Q: What does r2SCAN+rVV10//rev-vdW-DF2 give for the elementary step Si2H6* ⟶ SiH3SiH2* + H* on a Rh(111) surface precovered with hexafluoroacetylacetonate at 1.3 nm⁻² (1.57 nm² cell, hfac: hexafluoroacetylacetonate) (remark: not checked against measurements; it may split as it lands; the slab's lower magnetic state isn't used)?
A: The ΔE_rxn (species adsorbed separately) is -3.44 eV.

Task: estimate the r²SCAN result for an In atom (bonded to 5 O; to 6 O without the defect; 3.57 Å from the defect) at interstitial H (charge -1; as H on metal; nearest metals Zn at 1.6 Å, Zn at 1.7 Å, Zn at 3.2 Å, Zn at 3.2 Å and Zn at 3.2 Å) in amorphous oxide of In and Zn in the atomic ratio 1:2 (remark: not checked against measurements; a learned potential made the glass; usually not the lowest form at this charge; without the cell's charged background, about 0.2 eV higher per unit of positive charge; with the core hole its sign may differ).
Answer: initial-state chemical shift of the In 1s binding energy from its mean in the defect-free film -0.17 eV and In 1s BE shift (initial state only, same atom, defective minus pristine) -0.17 eV

Q: What does PBEsol ΔSCF on r2SCAN+rVV10 geometries give for a surface Hf atom (bonded to 5 O and N, and to N of the adsorbate; 1.1 Å below the adsorbate-free surface's top heavy atom) beside intact adsorbed Hf(NMe2)4 on amine-functionalized monoclinic HfO2(001) bearing 3.8 bridging NH2 and 3.8 bridging OH groups per square nanometer (adsorbed at a surface density of 0.95 × 10¹⁴ per cm²) (remark: its lab check passed, but had no case like this; the surface is metastable, as it has a lower form; its calibration, in a metal, may not carry over; at best metastable, as a reacted form is lower; less sure, as electrons probably drifted into a level that the hole pulls down; less sure for a transition metal in a compound)?
A: The Hf 4f7/2 BE (vs. E_vac of the adsorbate-free surface, one-point calibration to experiment) is 20.30 eV.

Q: What does r²SCAN give for Re at the coincidence interface of Ru(0001) with Ti-terminated TiN(111) (substituting on the most compressed Ru site, one solute atom per 1.01 nm², matched at 16:13 surface cells, rotated by 13.9°, TiN strained by 0.3% and 0.3%) (remark: not checked against measurements; an idealized interface, with no sites tried inside the TiN)?
A: The E_seg vs. substitutional solute in bulk Ru (E_seg < 0: segregation favored) is 0.06 eV.

Task: estimate the HSE result for a defect pair of magnesium on the indium site and the oxygen vacancy (Mg_In–V_O) in bixbyite indium(III) oxide (indium site having 6 oxygen neighbours, mean distance 2.19 Å, excess of spin-up over spin-down worth 1 μB at charge +2 and 0 μB at charge +1, charge +1 relaxed to a metastable form) (remark: such energies were too low in their lab check).
Answer: vertical emission energy for radiative electron capture at charge state +2 1.01 eV

Task: estimate the HSE06 on r2SCAN geometries result for an O atom (bonded to 2 In and 2 Zn; 3.17 Å from the defect) at an O vacancy holding two H (charge 0; as two H on metals; the missing O was bonded to 4 In; nearest metals In at 1.7 Å, In at 2.4 Å, In at 2.4 Å, In at 2.8 Å and Zn at 3.7 Å) in amorphous oxide of In and Zn in the atomic ratio 2:1 (remark: such values missed their lab check; a learned potential made the glass; includes a lasting rearrangement of the glass).
Answer: C_Q (e²qQ/h) of ¹⁷O 1.99 MHz

Q: What does harmonic transition-state theory on optB88-vdW//rev-vdW-DF2 give for the reaction Ta((CH3)3CN)(N(CH3)2)3(NH3)* → Ta((CH3)3CN)(N(CH3)2)3* + NH3* on N-terminated ε-TaN(10-11) (remark: the same calculation in rev-vdW-DF2 missed its lab check on barriers; a pose with a barely broken bond is lower)?
A: The log10 k_fwd (s⁻¹) at 200 °C is 10.5, the log10 k_fwd (s⁻¹) at 300 °C is 11.0 and the log10 k_fwd (s⁻¹) at 400 °C is 11.4.

Task: estimate the HSE06-D3(BJ)//r2SCAN+rVV10 with a CCSD(T) cluster correction result for the etch step (*NH)2(*O)SiF + HF(g) + NH3(g) → (*NH)2SiF2 + *OH + NH3(g) (HF breaking the Si-O back bond, with NH3 as the proton's relay; NH in place of two of the site's O neighbours) on α-cristobalite SiO2(101) at a single-silanol coverage of 4.9 groups/nm² (periodic slab with a lateral area of 1.63 nm²) (remark: r2SCAN+rVV10 missed its lab check on barriers; a higher saddle may lie on the way; a proton is already shared or passed in the adsorbed state; the products lie above the transition state; the saddle covers only a later part of the step).
Answer: activation barrier relative to the adsorbed reactants 1.38 eV

Q: What does RPBE//r2SCAN+rVV10 give for the reaction In(CH3)3(g) → In(CH3)2* + CH3* (dissociative adsorption) at the two atoms of one dimer (bare Si and bare Si) on (2×1)-reconstructed Si(001) slab with the remaining surface sites capped by H atoms (periodic cell with a 2.36 nm² cross section) (remark: not checked against measurements)?
A: The reactant adsorption energy (negative if bound) is 0.06 eV and the energy of reaction from isolated reactants to product is -2.31 eV.

Q: What does LAK on r2SCAN geometries give for a Zn atom (with a share of the trapped electrons; neighbours O at 1.98, 2.04 and 2.09 Å; nearest metal Zn at 2.44 Å; 2.46 Å from the defect) at interstitial H (charge -1; as a hydroxyl; nearest metals Zn at 2.4 Å, Zn at 2.5 Å, Zn at 2.5 Å, Zn at 2.8 Å and Zn at 3.1 Å) in amorphous Ga-Zn oxide (Ga:Zn = 1:5) (remark: such values missed their lab check; a learned potential made the glass; it may ionize in a larger cell; metals trap two of the electrons, and in HSE06 such forms are almost never as stable as charge +1)?
A: The C_Q(⁶⁷Zn) is -13.5 MHz and the electric-field-gradient (EFG) asymmetry η is 0.37.

Q: What does HSE06-D3(BJ) on r2SCAN+rVV10 geometries give for a bilayer of GaSe-type Ga2SSe (S-Ga-Ga-Se from the bottom) on HfS2 midway between AbC AbbA and AbC BccB stacking (stacking listed bottom to top, anions in uppercase, layers strained to a common in-plane lattice constant) (remark: not checked against measurements)?
A: The electrostatic potential of the top vacuum region relative to the bottom one is 216.2 mV.

Task: estimate the HISS result for a Si vacancy with added 3 H near the interface of HfSiO4 on Si(001) (3.1 Å into the Si from interface 1, the upper (001) face of Si against HfSiO4) (remark: one site in one model; shallow levels aren't counted).
Answer: equilibrium charge state at EF = E_VBM of Si 1 e and thermodynamically stable charge state for EF at the Si CBM -1 e

Q: What does r²SCAN give for an O atom (bonded to 2 In and 2 Ga; 3.50 Å from the defect) at interstitial H (charge -1; as a hydroxyl; nearest metals Ga at 2.5 Å, In at 2.7 Å, In at 2.8 Å, In at 3.0 Å and In at 3.1 Å) in amorphous In-Ga oxide (In:Ga = 2:1) (remark: not checked against measurements; a learned potential made the glass; it may ionize in a larger cell; metals trap two of the electrons, and in HSE06 such forms are almost never as stable as charge +1; includes a lasting rearrangement of the glass; without the cell's charged background, about 0.2 eV higher per unit of positive charge; with the core hole its sign may differ)?
A: The initial-state chemical shift of the O 1s binding energy from its mean in the defect-free film is -0.38 eV and the O 1s BE shift (initial state only, same atom, defective minus pristine) is -0.26 eV.

Q: What does ωB97X-D3(BJ) give for an intermediate of the gas-phase insertion ZrF4 + SiF2 → Zr(SiF3)F3 (singlet, with both the old and the new bonds)?
A: The entropy minus the summed entropies of the isolated reactants, all at 1 bar and 298 K is -169.8 J/(mol K), the d(Zr–F) of the additional bond between the reactants is 2.27 Å, the Mayer bond index of the additional Zr–F bond joining the two reactants is 0.27 and the Hirshfeld group charge Q of the atoms originating from the first reactant is -0.03 e.

Task: estimate the HSE06-D3(BJ)//r2SCAN+rVV10 with a ωB97M-V cluster correction result for the etch step (*N)2(*NH)Ge(NH2) + HCl(g) → (*N)2(*NH)GeCl + NH3(g) (HCl replacing NH2; Ge in place of the reacting Si atom) on β-Si3N4(0001) with 6.0 NH2 and 6.0 NH per nm² (1.50 nm² cell) (remark: not checked against measurements; a proton is already shared or passed in the adsorbed state).
Answer: reactant adsorption energy (negative if bound) -0.99 eV

Task: estimate the harmonic transition-state theory on rev-vdW-DF2 result for SiH(CH3)3* → Si(CH3)3* + H* on Mo(110) precovered with 10.7 O/nm² (simulation cell of 1.12 nm² in the surface plane) (remark: this method missed its lab check on clean surfaces' barriers; the layer has a lower arrangement that the search missed; the barrier may be too high, as the path starts above the reactants' lowest state; the saddle has no imaginary mode on a rigid slab; any barrier to entering the layer is left out; may be too fast, as any rise to the separated fragments isn't counted).
Answer: log10(reaction probability per collision from the gas) at 300 °C, site blocking by the layer ignored -2.4

Q: What does harmonic transition-state theory on rev-vdW-DF2 give for the decomposition of surface-bound CH3CH(CH3)OH to surface-bound CH3CH(CH3)O and H on Ir(111) with 2.9 coadsorbed PF3 per nm² (simulation cell of 1.03 nm² in the surface plane) (remark: this method missed its lab check on clean surfaces' barriers; may be too fast, as any rise to the separated fragments isn't counted)?
A: The log10 k_fwd (s⁻¹) at 200 °C is 6.5, the log10 k_fwd (s⁻¹) at 300 °C is 7.5 and the log10 k_fwd (s⁻¹) at 400 °C is 8.2.

Task: estimate the rev-vdW-DF2 result for Ru(EtCp)(dmpd) adsorbed on Ru(10-15) precovered with 5.9 CO per nm² (1.69 nm² cell, dmpd: 2,4-dimethylpentadienyl) (remark: this method missed its lab check on clean surfaces).
Answer: adsorption energy, with more negative values meaning stronger binding -3.83 eV and adsorption energy penalty vs. the clean surface (positive = weaker binding) 0.30 eV

Q: What does GGA-PBEsol give for tantalum segregated at the W(001)∥TiN(001) coincidence interface (solute coverage 1 atom per 0.80 nm², 8:9 coincidence cell, 45° rotation, TiN strained -0.2% and -0.2%) (remark: the same calculation in r2SCAN missed its lab check; an idealized interface, with no sites tried inside the TiN)?
A: The Δ(2γ_int) per solute atom in the Rice-Wang model, solute on the TiN fracture surface (negative = embrittling) is 4.93 eV.

Task: estimate the DD-r2SCAN result for F on O's site in rutile TiO2 in P42/mnm (net spin 0 μB at charge +1 and 1 μB at charge 0) (remark: depends on the cell's size; the host also self-traps holes; such barriers missed their lab check, and real ones can be far lower).
Answer: classical h⁺ capture barrier (CCD curve crossing, q_initial = 0) 1.54 eV

Q: What does rev-vdW-DF2 give for Cs_ad on free-standing ML h-BN (remark: the electrons may not be bound; not checked against measurements)?
A: The binding energy of the free neutral atom to the sheet (positive if bound) is 0.26 eV.

Task: estimate the r2SCAN with a full core hole result for an O atom (neighbours Ga at 1.90 Å (which has 4 O), Ga at 1.94 Å (5 O), Zn at 2.12 Å (5 O), In at 2.17 Å (6 O)) in underdense amorphous InGaZnO4 of density 5.53 g/cm³ (defect-free quenched configuration #5, spectral broadening 1 eV, measured ZnO peak used as the energy calibration standard) (remark: not checked against measurements; a learned potential made the glass).
Answer: X-ray absorption cross-section σ at O K-edge peak 1 of 2 1.22 Mb and O K-edge absorption cross section at the 2nd of 2 peaks 0.56 Mb

Q: What does LAK with a full core hole on r2SCAN geometries give for an O atom (neighbours Ga at 1.79 Å (which has 4 O), In at 2.06 Å (6 O)) in amorphous oxide with a metal composition of In:Ga:Zn = 2:3:1 (defect-free quenched configuration #2, spectral broadening 1 eV, measured ZnO peak used as the energy calibration standard) (remark: such values missed their lab check; a learned potential made the glass)?
A: The O K-edge XANES onset energy at σ = 0.25 Mb is 530.97 eV, the spectral centroid Ec of the oxygen K-edge absorption in the range 528 to 548 eV is 537.99 eV, the energy of the 1st of 3 peaks in the oxygen K-edge X-ray absorption spectrum is 533.7 eV, the E_peak (O K-edge XAS, 2nd of 3 peaks) is 539.4 eV and the O K-edge XANES peak position (peak 3 of 3) is 546.5 eV.

Q: What does PBE0-D3(BJ)//ωB97X-D3(BJ) give for the gas-phase ligand exchange SiBr4 + In(CH3)3 → SiBr3CH3 + In(CH3)2Br (remark: not checked against measurements)?
A: The activation enthalpy at 298 K relative to the separated reactants on the singlet surface is 85.3 kJ/mol.

Q: What does r²SCAN give for C_i near the SiO2/4H-SiC(1-100) interface (0.6 Å into the amorphous SiO2 from interface 2, bonded to 1 O + 1 Si at charge +2, bonded to 3 Si at charge -2, Fermi level at the VBM of 4H-SiC, against graphite) (remark: one site in one model; includes a wider rearrangement of the stack; not checked against measurements)?
A: The formation energy, charge state -1 is 6.78 eV.

Q: What does PBE0-D3(BJ)/SMD//B3LYP-D4 give for the aqueous oxidation of the Si-H bond of SiH(NH2)2-H (a cluster model of hydrogen-rich nitride or polysilazane) by peracetic acid (3 extra explicit H2O, [etchant] = 1 M, multistep oxidation pathway) (remark: this method missed its lab check; no saddle was found, so a constrained structure stands in for it; in ωB97M-V/SMD it lies below a neighboring minimum, so is no barrier from that side)?
A: The Gibbs free energy of the first transition state (Si-O bond formation) relative to the separated reactants at 25 °C is 25.5 kJ/mol.

Task: estimate the r²SCAN result for a threefold-coordinated Ga atom with one dangling bond and three N neighbours, near the interface between SiO2 and GaN(1-100) (0.7 Å into the GaN from interface 1, total charge +1, reaction: Ga-H + H on an anion → bare Ga + H2) (remark: one path at one site in one model; the H2 is bound to the site; the end is hardly a minimum; not checked against measurements).
Answer: reverse activation energy 0.03 eV and energy difference between final and initial states, E_f − Ei 0.19 eV

Q: What does optB88-vdW//rev-vdW-DF2 give for CH2NC* → CHNC* + H* on Al/Ru-terminated RuAl(110) (remark: the same calculation in rev-vdW-DF2 missed its lab check; the barrier may be far too high, as the path may not begin at the reactant's lowest pose)?
A: The Ea from the adsorbed reactant is 0.59 eV.

Q: What does rev-vdW-DF2 give for a layer of adsorbed CH3C on aluminum-terminated Ni2Al3 (10-11) (simulation cell of 1.21 nm² in the surface plane)?
A: The work function Φ at 5.8 nm⁻² is 3.54 eV, the average Bader charge per adsorbate at a coverage of 5.8 nm⁻² is -2.09 e, the work function Φ at 8.3 nm⁻² is 3.75 eV and the average Bader charge per adsorbate at a coverage of 8.3 nm⁻² is -2.01 e.

Task: estimate the r2SCAN ΔSCF on r2SCAN+rVV10 geometries result for an N atom (in C5H16NSi, which has no bond to the surface; bonded to H, 2 C and Si) of reacted SiMe3(NMe2) (turned into C5H16NSi (with H from the slab, with no bond to the surface)) on GaAs(100)-(2×2), ending in As dimers with one H each (adsorbed at a surface density of 0.78 × 10¹⁴ per cm²) (remark: not checked against measurements; other products may be lower).
Answer: N 1s core-level shift relative to N bonded to 2 C and one Si in gas-phase SiMe3(NMe2) 2.37 eV, N 1s core-electron binding-energy shift excluding final-state relaxation, relative to N coordinated by 2 C and Si in gas-phase SiMe₃(NMe₂) 4.08 eV and N 1s binding energy shift due to final-state screening (reference: nitrogen attached to 2 C and one Si in an isolated SiMe3(NMe2) molecule) -1.71 eV

Task: estimate the r2SCAN with HSE06 band edges result for potassium on the zirconium site (K_Zr) in zirconium dioxide (ZrO2) in Pca2_1 (dopant-favourable growth limit, (Δμ_K, Δμ_Zr) = (-2.23, -8.99) eV with respect to the elements) (remark: not checked against measurements).
Answer: defect formation energy at the valence band maximum (q = +1) 4.83 eV

Task: estimate the r2SCAN with HSE06 band edges result for tungsten on the silicon site (W_Si) in hafnium silicate (HfSiO4) in I4_1/amd (dopant-favourable growth limit, (Δμ_W, Δμ_Si) = (-0.04, -3.03) eV with respect to the elements) (remark: not checked against measurements).
Answer: E_form (EF at midgap) 2.56 eV